Simulation summary

Formula  System  Functional  Remark  Intrinsic activation energy of the surface step, from the adsorbed reactant [eV]
Al(Me-amd)(CH₃)(ads) → Al(Me-amd)(ads) + CH₃(ads) on Cu(111)  Me-amd: N,N'-dimethylacetamidinate  rev-vdW-DF2  this method missed its lab check  0.89
reaction Ru(dmbd)(CO)* → Ru(CO)* + dmbd* on Al/Ru-terminated RuAl(110)  dmbd: 2,3-dimethylbutadiene  r²SCAN+rVV10//rev-vdW-DF2  the same calculation in rev-vdW-DF2 missed its lab check; close to its periodic image, so may depend on the cell's size; the slab's lower magnetic state isn't used  1.13